Calculated properties

methylated a-SiO2 slab modeling SiOCH, bearing 2.8 Si-CH3 groups and 1.4 OH groups per nm², reaction C4H10O3P* + H2 → BuPO3H2 + H* at a full inhibitor layer of butylphosphonic acid (bound by BuPO3H2 + OH* → PC4H10O3* + H2O; 0.7 per nm²), 1.45 nm² periodic slab model by r2SCAN+rVV10 (remark: one patch of a glass that a learned potential made; the slab may have a lower form) → Bader atomic charge of the Si atom taking part in the reaction, at the transition state 3.30 e
bare β-Si3N4(10-10), etch step *NH + HBr(g) → Br (on 1 Si) + *NH-H (HBr splitting its H-Br bond; once the site has reacted with 1 HBr), 1.32 nm² cell by r2SCAN+rVV10 (remark: charges from the smooth valence density) → atoms-in-molecules charge on the reacting silicon atom in the transition structure 3.09 e, atoms-in-molecules charge on the reacting nitrogen atom in the transition structure -2.17 e, atoms-in-molecules charge on the reacting bromine atom in the transition structure -0.22 e, atoms-in-molecules charge on the reacting hydrogen atom in the transition structure 0.27 e